DFT results

Within DFT (LDA), Sr<sub>3</sub>CoFe<sub>2</sub>O<sub>6</sub> [P4/mmm] is found to have a volume of 12.1 Å^3/atom. Within DFT (LDA), ordered Si<sub>0.5</sub>Ge<sub>0.5</sub> [P-6m2] (biaxially strained by -1% in the (10-10) plane) is found to have a volume of 20.3 Å^3/atom. SnPbO<sub>2</sub> [Cm] was studied in DFT (LDA) (remark: doubtful), where its volume equals 17.2 Å^3/atom. Within DFT-PBE, ordered Sn<sub>0.5</sub>Ge<sub>0.25</sub>Si<sub>0.25</sub> [C2/m] is found to have a volume of 28.6 Å^3/atom.